First-principles data

AlGaP$_{2}$(100) slab in P$\bar{4}$m2, 17.5 Å film
functional: HSE06@PBE
IP: 5.96 eV